Calculated properties

a-InGaZnO$_4$ at a low density of 5.53 g/cm³, O atom (bonded to 1 In, 1 Ga and 1 Zn; 3.25 Å from the defect) at an O vacancy (charge +2; the missing O was bonded to 1 Ga and 3 Zn; nearest metals Ga at 2.3 Å, Zn at 2.6 Å, Zn at 3.1 Å, Zn at 3.5 Å and Ga at 3.6 Å)
functional: HSE06 on r2SCAN geometries
remark: such values missed their lab check; a learned potential made the glass
C_Q (e²qQ/h) of ¹⁷O: 5.19 MHz